Calculated properties

With r2SCAN, we obtain for trigonal SrCd2P2 (space group P-3m1) a formation energy of -0.8 eV per atom. Calculations on hexagonal barium titanium selenide with r2SCAN yield a density of 5.34 g/cm³, an energy above competing phases of 22 meV/atom, a cohesive energy of 4.61 eV/atom and a states at Fermi level of 0.19 per eV per atom. With DD-r²SCANH with spin-orbit coupling, we obtain for cubic NaRhPbH6 (space group F-43m) a calculated band gap of 2.9 eV. With HSE06, we obtain for monoclinic Tl4Sn2SiO3(PO4)2 (space group P21) a calculated band gap of 3.2 eV.